First-principles data

Task: estimate the r²SCAN + SOC result for SbAtBr2 (space group C2/m, no. 12).
Answer: r2SCAN gap with the coupling 1.48 eV

Task: estimate the r²SCAN+rVV10 result for Cs2Cu2NbTe4 (space group C222, no. 21).
Answer: nearest neighbours (Cu–Te) 2.63 Å, nearest neighbours (Nb–Te) 2.67 Å and nearest neighbours (Cs–Te) 3.84 Å

Q: What does r²SCAN+rVV10 give for Na3Y2USe6 (space group C2/m, no. 12)?
A: The site moments (U) is 2.68 μB.

Task: estimate the r²SCAN+U result for Rb2Ce3O6 (space group C2/m, no. 12).
Answer: magnetisation 0.10 T and spin polarisation at Fermi level 100 %

Q: What does r²SCAN give for Ba3YbRuIrO9 (space group P63mc, no. 186)?
A: The electrons per atom (filled shells, Ba 5p) is 5.9, the band centre from the valence band top (filled shells, Ba 5p) is -12.18 eV, the electrons per atom (filled shells, Yb 5d) is 1.3, the band centre from the valence band top (filled shells, Yb 5d) is -3.75 eV, the electrons per atom (filled shells, Yb 4f) is 13.1 and the band centre from the valence band top (filled shells, Yb 4f) is -1.83 eV.

Task: estimate the r²SCAN result for V6Cr2Ga (space group C2/m, no. 12).
Answer: nearest neighbours (V–V) 2.47 Å, nearest neighbours (V–Cr) 2.52 Å and nearest neighbours (V–Ga) 2.62 Å

Q: What does r²SCAN give for Ti3FeAl3Si2 (space group P-62m, no. 189)?
A: The computed band gap is 0.00 eV.

Task: estimate the r²SCAN result for SrGaAsO (space group P63mc).
Answer: elastic constant (C11) 133 GPa, elastic constant (C12) 48.0 GPa, elastic constant (C13) 34.9 GPa, elastic constant (C33) 96.3 GPa and elastic constant (C44) 34.9 GPa